{"compound": "monoclinic HfO2", "system": "Te_O center, O site type: 3 × Hf at mean 2.08 Å, spin polarization 0 μB at q = +2 and 1 μB at q = +1", "method": "DD-r²SCAN", "remark": "it has rearranged away from the named sites; a lower electronic state was found; one charge is never the lowest (negative U); such values missed their lab check", "emission width at 0 K (electron capture at charge +2) [eV]": 0.53}